DFT results

PBE+U gives Ag2Mn3VO8 (P31c) a formation enthalpy of -1.64 eV per atom. revPBE predicts that NaO3Cl (P213) (remark: doubtful: it includes the strain energy of another functional's geometry) has a formation enthalpy of -0.48 eV per atom. Experimentally, NaO3Cl (P213) has a formation enthalpy of -357.7 kJ/mol (cubic, 298 K). PBE gives Cs2Se (P63/mmc) a formation enthalpy of -1.01 eV per atom. PBE predicts that ordered PbHf0.5Ti0.5O3 (P4mm) has a formation enthalpy of -2.46 eV per atom. PBEsol gives ordered Hf0.5Ti0.5Sn0.5Si0.5O4 (Pmmm) a formation enthalpy of -2.61 eV per atom. PBE+U gives CsRb3MnO4 (P-1) a formation enthalpy of -1.65 eV per atom. PBEsol gives Sc6GaC2Bi (P4/mmm) a formation enthalpy of -0.75 eV per atom. WC gives NbSnBi (Cc) (remark: doubtful: it includes the strain energy of another functional's geometry) a formation enthalpy of -0.11 eV per atom.